Simulation summary

HSE06 predicts that tetragonal Sr2Ca2Ru4SiGe3 in I4mm (under biaxial strain of +2.4% in the (001) plane) has a calculated electronic band gap of 0.00 eV.
MGGAC gives tetragonal ScInN2 in I41/amd (under biaxial strain of +1.5% in the (001) plane) a calculated electronic band gap of 2.42 eV.